GGA-PBE gives Tl4SiS4 (space group I-4) a magnetic moment per atom of 0.0 μB per atom. r²SCAN gives Hf2MnCo4Sn (space group Fd-3m, No. 227) a magnetic moment per atom of 0.9 μB per atom. r²SCAN gives EuHfN2 (space group R-3m, No. 166) an E_form of -1.8 eV atom⁻¹. r²SCAN+rVV10 gives MgTi2SnO6 (space group P-3, No. 147) a magnetic moment per atom of 0.0 μB per atom.